DFT results

PBEsol on HSE06 geometries gives a Fe_Hf center in monoclinic HfO₂ (space group P2₁/c) (charge -2, spin 2, about C1 symmetry, nucleus: Hf with 7 O at 1.96 to 2.29 Å, 3.85 Å from the atom with the most spin) a Voronoi spin population of the atom of 0.005 electrons.